Calculated properties

According to r2SCAN molecular dynamics, the recoil ejection of AlH from the surface of aluminum (111) (clean starting surface, added hydrogen coverage 14.5 nm⁻²) (one trajectory at 0 K in a 0.83 nm² cell, AlH recoiling as a unit along the outward normal with 4.146 eV, with 3 Al-H bonds to the surface and Al 1.58 Å under the highest atom, departing fragment: kicked atoms with clinging ligands, less any broken away) has a Δz of the departing fragment at 116.72 fs of 3.52 angstrom and a Δz of the departing fragment at 141.55 fs of 4.00 angstrom.

At the DFT-HSE06 level, C on O's site in HfZrO4 (Pc) (on the O site with 1 Hf + 2 Zr neighbours at a mean 2.11 Å, net spin 1 μB at charge +1 and 0 μB at charge 0, in a metastable form at charge +1) (remark: one charge is never the lowest (negative U)) shows a generalized coordinate change ΔQ, charge states +1/0 of 2.63 amu^½ Å and a maximum atomic displacement between charge states +1 and 0 of 0.14 angstrom.

According to r2SCAN+rVV10, the reaction O-VO(OiPr)2* + H → O-VO(OiPr)* + iPrOH (ligand's removal by a hydrogen atom; following O-H* + VO(OiPr)3 → O-VO(OiPr)2* + iPrOH; the grafted V is bonded to one O of the surface) on α-cristobalite SiO2(101) with 4.9 single silanols per nm² (1.63 nm² cell) has a transition-state Bader charge of the reacting V atom of 2.23 e, a transition-state Bader charge of the reacting O atom of -1.03 e and a transition-state Bader charge of the reacting H atom of 0.04 e.

At the rev-vdW-DF2 level, SiH3SiHSiH3 on iPr-dad-precovered Co/Si-terminated CoSi(100) (0.6 iPr-dad/nm²) (1.56 nm² cell, iPr-dad: 1,4-diisopropyl-1,4-diazabutadiene) shows a minimum bond length from adsorbed-species silicon to surface cobalt of 2.29 angstrom, a minimum Si(ads)-Si(surf) bond distance of 2.67 angstrom, a minimum bond length from adsorbed-species hydrogen to surface cobalt of 1.53 angstrom, a longest Si–H bond in the adsorbed species of 1.88 angstrom and a longest Si-Si bond length in the adsorbate of 2.44 angstrom.

According to r2SCAN+rVV10, the etch step *Al + *NH2 + HBr(g) → *Al-Br + NH3(g) (HBr turning NH2 into NH3; once the site has reacted with 2 HBr) on (10-10) face of AlN with no preadsorbed species (simulation cell of 0.93 nm²) has a highest occupied orbital energy of the initial slab on the absolute vacuum scale of -6.79 eV, a vacuum-aligned LUMO level of the starting slab of -3.58 eV, a highest occupied eigenvalue of the reacted slab, referenced to the vacuum level, with no gas-phase products present of -6.30 eV and a slab LUMO energy vs. vacuum after reaction, with any gas-phase product removed of -3.42 eV.

At the LAK on r2SCAN geometries level, an O atom (bonded to 2 In and 2 Zn; 3.56 Å from the defect) at an O vacancy holding two H (charge +2; as one H on metal and a hydroxyl; the missing O was bonded to 2 In and 2 Zn; nearest metals Zn at 1.9 Å, In at 2.4 Å, Zn at 2.7 Å, In at 2.7 Å and Zn at 3.1 Å) in a-In-Zn-O (cation ratio In:Zn = 1:2) (remark: such values missed their lab check; a learned potential made the glass) shows a ¹⁷O NMR quadrupolar coupling parameter C_Q of -2.51 MHz.

At the DFT-HSE06 level, C on B's site next to S on N's site in BN (F-43m) (charge +1, spin 1/2, about C3v symmetry, nucleus: N with 4 B at 1.54 to 1.56 Å, 3.68 Å from the atom with the most spin, mean of 3 alike) shows a ¹⁴N HFC principal value Aii (lowest in magnitude) of 4.94 MHz, an intermediate-magnitude principal value of the ¹⁴N hyperfine tensor of 4.97 MHz, a largest-magnitude principal value of the ¹⁴N hyperfine tensor of 5.73 MHz and a core-polarization correction to the ¹⁴N Fermi-contact hyperfine coupling of -0.09 MHz.

According to r2SCAN+rVV10, Pca2₁ HfO2 with Y on 9.38% and V on 9.38% of the cation sites (stress-free, single Hf26Y3V3O64 special quasirandom structure, collective polarization reversal through the Pbcm intermediate with oxygen crossing the cation planes) (remark: not checked against measurements) has a ΔEsw (switching barrier) of 120.4 meV per formula unit, a total energy change on polarization reversal with the dopant configuration frozen of 8.3 meV per formula unit and a ½ΔP on switching, c-axis component of 80.2 μC/cm2.

At the LAK on r2SCAN geometries level, an O atom (bonded to 2 In, 1 Ga and 1 Zn; 2.76 Å from the defect) at an O vacancy holding two H (charge +2; as one H on metal and a hydroxyl; the missing O was bonded to 1 In, 1 Ga and 1 Zn; nearest metals Ga at 1.7 Å, In at 2.3 Å, Zn at 2.4 Å, In at 3.3 Å and Zn at 3.4 Å) in amorphous In-Ga-Zn oxide (In:Ga:Zn = 2:1:2) (remark: such values missed their lab check; a learned potential made the glass) shows a ¹⁷O NMR quadrupolar coupling parameter C_Q of 4.18 MHz.

At the DFT-r2SCAN level, a defect pair of a Si-on-Y substitution and a F-on-O substitution (SiY–FO) in bixbyite yttrium(III) oxide (charge +2, C1 symmetry, local vibrational mode: the 3rd highest of 4, mainly a stretch of O-Si) (remark: its lab check passed, but had no case like this) shows a ²⁸Si→³⁰Si isotope shift of the harmonic frequency for the defect's Si atom of -8.5 cm^-1 and a Δω_harm (¹⁶O → ¹⁸O at an O site 1.69 Å from the defect Si) of -19.9 cm^-1.

According to DFT-r2SCAN, an O atom (bonded to 2 Ga and 1 Zn; 3.17 Å from the defect) at interstitial H (charge -1; as H on metal; nearest metals Zn at 1.6 Å, Ga at 2.1 Å, Ga at 2.4 Å, Zn at 3.0 Å and Zn at 3.1 Å) in a-Ga-Zn-O (cation ratio Ga:Zn = 1:1) (remark: such values missed their lab check; a learned potential made the glass; usually not the lowest form at this charge) has a ¹⁷O NMR quadrupolar coupling parameter C_Q of 5.61 MHz and a quadrupolar asymmetry parameter ηQ of 0.38.

According to DFT-r2SCAN, an O atom (bonded to 3 Ga; 3.02 Å from the defect) at an O vacancy (charge +2; the missing O was bonded to 2 Ga and 1 Zn; nearest metals Zn at 2.0 Å, Ga at 2.3 Å, Ga at 2.6 Å, In at 3.0 Å and Ga at 3.7 Å) in amorphous In-Ga-Zn oxide (In:Ga:Zn = 1:4:1) (remark: such values missed their lab check; a learned potential made the glass; includes a lasting rearrangement of the glass) has a ¹⁷O NMR quadrupolar coupling parameter C_Q of 4.08 MHz and a quadrupolar asymmetry parameter ηQ of 0.48.

At the LAK on r2SCAN geometries level, cubic BN (F-43m) with C on 6.25% of the N sites (5.3×10²¹ cm⁻³) (periodic array of neutral dopants, at the undoped r2SCAN lattice, no spin-orbit coupling) (remark: not checked against measurements; the mass is rough, as the band is strongly mixed) shows a Fermi-surface band velocity as a fraction of the undoped band's, corrected for folding by the dopant superlattice of 0.96.

At the LAK ΔSCF on r2SCAN geometries level, an O atom (neighbours Zn at 1.95 Å (which has 4 O), Zn at 1.95 Å (4 O), In at 2.14 Å (6 O), In at 2.29 Å (4 O); 3.68 Å from the defect) at an O vacancy holding one H (charge -1; as H on metal; the missing O was bonded to 2 In and 1 Zn; nearest metals In at 1.5 Å, In at 1.8 Å, Zn at 2.1 Å, Ga at 3.3 Å and Zn at 3.5 Å) in amorphous InGaZnO4 with a low mass density of 5.24 g cm⁻³ (remark: not checked against measurements; a learned potential made the glass; it may ionize in a larger cell; metals trap two of the electrons, and in HSE06 such forms are almost never as stable as charge +1; without the cell's charged background, about 0.2 eV higher per unit of positive charge) shows an O 1s XPS binding energy shift vs. the mean over O atoms in the defect-free film of -0.01 eV.

At the r2SCAN+rVV10//rev-vdW-DF2 level, CH3C(C)NC adsorbed on Al/Co-terminated CoAl(110) precovered with 14.3 Al per nm² (0.91 nm² cell) (remark: the same calculation in rev-vdW-DF2 missed its lab check on clean surfaces; the slab's lower magnetic state isn't used) shows a ΔEf (vs. CH4(g), NH3(g), H2(g)) of 6.14 eV.

According to ωB97M-V/SMD//B3LYP-D4 with no outer waters, the aqueous conversion of [Ta(C2H2O3)(OH)4]⁻ (distorted octahedral, singlet, ligand bound by 1 alcohol O and 1 carboxyl O) to [TaO(C2H2O3)(OH)2]⁻ (square pyramidal, singlet, ligand bound by 1 alcohol O and 1 carboxyl O) (balanced by liquid water; ligand, in any protonation state: glycolate) (remark: not checked against measurements) has a standard Gibbs free energy change at 25 °C of 11.5 kJ mol⁻¹.

According to DFT-r2SCAN, Ar diffusing interstitially in Al3Ru2 (No. 139) (highest-energy transition state of (001) in-plane migration, Ar with 2 Ru and 3 Al neighbors) has a minimum Ar-Ru distance of 2.16 angstrom, a minimum Ar-Al distance of 2.19 angstrom, an Ar offset from the nearest ideal Ru position of 1.59 angstrom and a jump length of Ar of 2.18 angstrom.

At the DFT-r2SCAN level, a Zn atom (neighbours O at 1.97, 1.99 and 2.03 Å; H at 1.56 Å; nearest metal Zn at 2.90 Å; 1.56 Å from the defect) at interstitial H (charge -1; as H on metal; nearest metals Zn at 1.6 Å, Ga at 2.6 Å, Zn at 2.7 Å, Zn at 3.0 Å and Ga at 3.0 Å) in a-Ga-Zn-O (cation ratio Ga:Zn = 1:5) (remark: such values missed their lab check; a learned potential made the glass; usually not the lowest form at this charge; includes a lasting rearrangement of the glass) shows a C_Q(⁶⁷Zn) of 27.7 MHz and a quadrupolar asymmetry parameter ηQ of 0.84.

According to PBEsol ΔSCF on r2SCAN geometries, a defect pair of a Sr-on-Zr substitution and an Al-on-Zr substitution (SrZr–AlZr) in monoclinic zirconium oxide (charge -3, atom: O with 1 Al at 1.81 Å, 1 Zr at 2.02 Å and 1 Sr at 2.39 Å, 1.8 Å from the defect) (remark: such values missed their lab check) has an O 1s core-level shift relative to the same site in the perfect crystal of -1.22 eV and an O 1s core-level binding energy shift relative to the average over O sites in the perfect crystal of -1.44 eV.

According to r2SCAN+rVV10//rev-vdW-DF2, the reaction Ta(CH3)3Cl2* → Ta(CH3)3Cl* + Cl* on Si-terminated TaSi2(10-12) precovered with 6.5 CH3 per nm² (1.53 nm² cell) (remark: the same calculation in rev-vdW-DF2 missed its lab check on clean surfaces' barriers; the surface itself rearranges; the saddle has no imaginary mode on a rigid slab; the layer rearranges into a higher form than its reference, and a lower one may exist) has an energy barrier for the surface reaction from the adsorbed initial state of 1.95 eV.

At the BEEF-vdW on rev-vdW-DF2 geometries level, an ordered monolayer of the amine C12H27N (R-NH2 → RNH2*, R = dodecyl) on bare Pd(111) (3.81 molecules per nm², 1 per cell) (remark: not checked against measurements; r2SCAN+rVV10's magnetism here may be an artefact) shows a grafting energy per molecule from the vapour onto the ungrafted surface (favourable when negative) of -1.32 eV and a φ (uncoated substrate) of 5.48 eV.

According to ωB97M-V/SMD//B3LYP-D4 with no outer waters, the aqueous conversion of [Mo(C6H4O2)(OH)2(H2O)2] (distorted octahedral, triplet, ligand bound by 2 phenolic O) to [MoO(C6H4O2)(H2O)3] (octahedral, singlet, ligand bound by 2 phenolic O) (balanced by liquid water; ligand, in any protonation state: catecholate) (remark: not checked against measurements) has a standard Gibbs free energy change at 25 °C of 10.6 kJ mol⁻¹.

According to r2SCAN+rVV10, W_1 on Ir(110) (remark: this method missed its lab check on barriers; the program warned about an electronic state; the slab's magnetism may be an artefact) has a second-lowest directional hopping barrier for surface diffusion of 2.034 eV and a surface exchange barrier of 0.850 eV.

According to r2SCAN-D4/SMD//B3LYP-D4, HF + Si(OH)3(OSc(OH)2(H2O)) → Si(OH)4 + ScF(OH)2(H2O) (in water) (purely implicit solvation in pure water, undissociated molecules at 1 M) (remark: checked against only a few measurements; the continuum hydrates HF too weakly) has a Gibbs free energy change for the reaction at 25 °C of -49.4 kJ mol⁻¹.

At the rev-vdW-DF2//r2SCAN+rVV10 level, the etch step (*Ge)(*Si)(*SiH)GeH + HF(g) → (*Ge)(*Si)GeHF + *SiH2 (HF breaking the Ge-Si dimer bond) on (100)-oriented Si0.5Ge0.5 with a 2×1 surface whose dimer atoms each carry one H (reacting Ge with initial Ge–H 1.54 Å, Ge–Si 2.40 and 2.46 Å and Ge–Ge 2.44 Å, 2.46 Å bond cleaved, 1.22 nm² supercell) (remark: not checked against measurements; one random arrangement of the alloy) shows a pre-reaction adsorption energy (negative = favorable) of -0.20 eV and a product energy minus the sum of the isolated reactant energies of -0.43 eV.

At the DFT-r2SCAN level, an Ru atom inserted into amorphous GeO2 (defect charge +2, energetically preferred site of each cell, arithmetic mean over cells) (remark: this method missed its lab check; a learned potential made the glass) shows a separation of the ruthenium atom from its closest neighbor of 2.10 angstrom.

At the PBEsol ΔSCF on r2SCAN+rVV10 geometries level, a C atom (in C2H5; bonded to 2 H and C, and to Hf of the surface) of the adsorbed product of the step GaEt3 → GaEt2* + Et* on bare monoclinic HfO2(-111) (coverage 0.76 per nm²) (remark: its lab check passed, but had no case like this; the product may have lower forms) shows a binding energy Eb of the carbon 1s level with respect to the vacuum level of the surface without adsorbates (calibrated to one measured line) of 287.67 eV.

According to RPBE on r2SCAN geometries, an added V atom in a-Pd80Si20 (relaxation started from the biggest holes in the network, averaged over sites) (remark: the same calculation in r2SCAN missed its lab check; a learned potential made the glass; single hops understate the barrier to diffusion) has an Em of the easiest single hop of 0.81 eV.

At the HSE06 ΔSCF on r2SCAN geometries level, a defect pair of a Hf-on-Al substitution and a Ga-on-Al substitution (HfAl–GaAl) in alpha-aluminium oxide (charge -1, atom: Ga with 3 O at 1.93 Å, part of the defect) (remark: such values missed their lab check, which had only other elements) shows a Ga 2p core-level binding energy shift relative to substitutional Ga on the Al site in charge state 0 of -2.21 eV.

At the rev-vdW-DF2 with spin-orbit coupling level, an anti-aligned GeI2 bilayer in the AbC AcB registry (stacking listed bottom to top, anions in uppercase) (remark: not checked against measurements) shows a VBM relative to the vacuum level above (at 0.20 of the way from Γ to K) of -5.832 eV, a VBM weight on layer 1 from the bottom of 51 %, a VBM weight on layer 2 from the bottom of 49 %, an energy of the conduction band bottom at the zone centre with the top-side vacuum level set to zero of -3.963 eV, a layer 1 contribution to the CBM (layers counted from the bottom) of 48 % and a layer 2 contribution to the CBM (layers counted from the bottom) of 52 %.

At the LC-ωPBE-D3(BJ)/SMD//B3LYP-D4 level, HF2⁻-mediated Si–O bond scission in the SiO2 model cluster SiF3-OSi(OH)3 in water (associative pathway, 4 additional explicit waters, etchant concentration 1 mol/L) (remark: this method missed its lab check) shows an overall free-energy barrier ΔG‡ (25 °C, largest climb from the reactants or any earlier minimum) of 24.8 kJ mol⁻¹ and a log10 of the reaction rate per bond in 1/s from the Eyring equation at 25 °C with 1 M etchant of 8.4.

At the HSE06 ΔSCF on r2SCAN geometries level, an O atom (neighbours Ga at 1.88 Å (which has 4 O), Ga at 1.94 Å (3 O), Ga at 1.94 Å (5 O), Zn at 2.47 Å (5 O); 2.66 Å from the defect) at interstitial H (charge -1; as H on metal; nearest metals Ga at 1.5 Å, Zn at 2.1 Å, Ga at 2.5 Å, Ga at 2.8 Å and Ga at 2.9 Å) in a-Ga-Zn-O (cation ratio Ga:Zn = 5:1) (remark: not checked against measurements; a learned potential made the glass; usually not the lowest form at this charge; without the cell's charged background, about 0.2 eV higher per unit of positive charge) shows an O 1s XPS binding energy shift vs. the mean over O atoms in the defect-free film of 0.22 eV.